First-principles data

NbW₂CN₂ (P6̄m2) by PET-OMAD-S (machine-learned potential) => volume per atom 10 Å^3/atom
BaSrZrSnO₆ (F4̄3m) by revPBE => computed energy band gap 4.4 eV
Rh2O3(II)-type In₂O₃ by HSE06@PBE => computed lowest direct band-gap energy E_dir 2.416 eV; vs observed: In2O3 (cubic, Ia-3): band gap = 2.8 eV (direct)
nickel copper oxide (NiCu₂O₄) (I4₁/a) by r²SCAN => formation energy from the elements -0.7 eV per atom
ordered KTa₀.₅Nb₀.₅O₃ (Pmm2) by r²SCAN => volume per atom 13 Å^3/atom
ordered Si₀.₅Ge₀.₅ (R3m), -0.5% biaxial strain parallel to (0001) by GGA-PBEsol => total energy per atom referenced to zero strain 0.647 meV per atom, mean biaxial stress (tension positive) -0.979 GPa
ordered MgGe₀.₅Si₀.₅O₃ (R3) by rigid-ion Morse (force field) => c44 63.83 GPa, ν_H 0.302, polycrystalline longitudinal sound velocity 8.563 km/s, aggregate shear-wave velocity V_S 4.559 km/s, Debye temperature (elastic) 714.0 K
lead zinc telluride (PbZnTe₂) (R3m) by MACE-MPA-0 (machine-learned potential) => min. optical phonon freq. at Γ (imag. as negative) 15.53 cm⁻¹
CuGaSeTe (P3m1) by PET-OMat-S (machine-learned potential) (remark: doubtful: it includes the strain energy of another functional's geometry) => formation energy from the elements -0.1 eV per atom
titanium ruthenium telluride (TiRuTe) (F4̄3m) by r²SCAN => computed energy band gap 1.0 eV
Ga₂CO (P3m1), uniaxially strained by -1% along [112̄0] by PET-OMat-S (machine-learned potential) => total energy per atom referenced to zero strain 0.789 meV per atom, uniaxial stress (+ tensile, − compressive) -2.097 GPa
ordered InP₀.₅As₀.₅ (P4̄m2), [001]–[100] shear strain: +2.25% by SevenNet-l3i5+D3(BJ) (machine-learned potential) (remark: without LO-TO splitting) => top zone-centre optical mode 321 cm⁻¹